First-principles data

DFT-HSE06 predicts that a near-interfacial V_Si center in a SiO$_2$-on-Si(111) stack (7.8 Å into the Si from interface 2, at a site bonded to 4 Si, Fermi level at the VBM of Si, against Si) (remark: one site in one model; not checked against measurements) has an E$_f$ (q = +2) of 4.23 eV, an E$_f$ (q = +1) of 4.13 eV and an E$_f$ (q = -2) of 5.90 eV.

LAK on r2SCAN geometries gives an In atom (neighbours O at 2.13, 2.14, 2.19, 2.23 and 2.29 Å; H at 1.95 Å; nearest metal Zn at 3.12 Å; 1.94 Å from the defect) at an O vacancy holding two H (charge 0; as two H on metals; the missing O was bonded to 3 In; nearest metals In at 1.9 Å, In at 2.3 Å, In at 2.4 Å, Zn at 3.2 Å and Zn at 3.3 Å) in amorphous In-Zn mixed oxide with a molar In-to-Zn ratio of 1:1 (remark: such values missed their lab check, which had only other elements; a learned potential made the glass; includes a lasting rearrangement of the glass) a QCC C_Q for In-115 of 165 MHz and a quadrupolar asymmetry parameter η$_Q$ of 0.18.

binary-encounter-Bethe (BEB) theory on G0W0 levels//ωB97X-D3(BJ) predicts that gaseous P(NEt2)2(OH) (name: bis(diethylamino)(hydroxy)phosphine) (remark: not checked against measurements) has a peak position of the electron-impact ionization cross section of 74 eV.

DFT-r2SCAN gives Rh on Ge's site in rutile GeO2 [P42/mnm] (in its lowest form at each charge) (remark: not checked against measurements) a lowest principal elastic dipole moment at charge -1 and E$_F$ = E$_v$ (positive sign: defect expands the lattice) of 5.2 eV, an elastic dipole tensor, middle principal component, q = -1, E$_F$ at VBM, positive if the defect expands the lattice of 9.8 eV and a largest principal value of the elastic dipole tensor in charge state -1 with the Fermi level at the VBM (positive for lattice expansion) of 13.1 eV.

DD-r2SCAN predicts that the H-S pair (H$_{i}$–S$_{O}$) in monoclinic hafnium(IV) oxide (on the O site with 3 Hf neighbours at a mean 2.08 Å, net spin 0 μB at charge +1 and 1 μB at charge 0) (remark: one charge is never the lowest (negative U); such values missed their lab check) has a vertical photoionization energy for electron emission from charge state 0 of 1.77 eV.

harmonic transition-state theory on optB88-vdW//rev-vdW-DF2 gives Al(N(CH₃)₂)3* + RuCl₄* → Al(N(CH₃)₂)3Cl* + RuCl₃* on the Al/Ru-terminated RuAl(110) surface (remark: the same calculation in rev-vdW-DF2 missed its lab check on barriers; further bonds break past the saddle) a common logarithm of the rate constant of the forward reaction in s⁻¹ per site, at 200 °C and unit coverages of 3.0, a common logarithm of the rate constant of the forward reaction in s⁻¹ per site, at 300 °C and unit coverages of 5.0, a common logarithm of the rate constant of the forward reaction in s⁻¹ per site, at 400 °C and unit coverages of 6.3 and a log10 of the backward rate constant in site⁻¹ s⁻¹ at 300 °C and unit coverages of 10.2.

RPBE predicts that S diffusion along the coincidence interface of Cu(111) with N-terminated wurtzite AlN(000-1) (matched at 13:9 surface cells, rotated by 13.9°, AlN strained by -2.2% and -2.2%) (remark: the same calculation in r2SCAN missed its lab check; an idealized interface; the cell's two interfaces act on each other across the thin layer) has an energy of substitutional S above the most favourable S configuration there of 0.13 eV, an energy of the S_Cu–v_Cu pair above the most favourable S configuration there of 0.00 eV and a ΔE of the S interstitial or interstitialcy vs. the most stable S configuration there of 0.02 eV.

DFT-r2SCAN predicts that defect complex of N_O and F near the interface of amorphous Al$_2$O$_3$ on amorphous InGaZnO$_4$ (6.5 Å into the amorphous InGaZnO4 from interface 1) (remark: one site in one model; shallow levels aren't counted; includes a wider rearrangement of the stack; its depth differs with its charge) has an energetically favored charge state with the Fermi level at the top of the valence band of amorphous InGaZnO$_4$ of 6 e.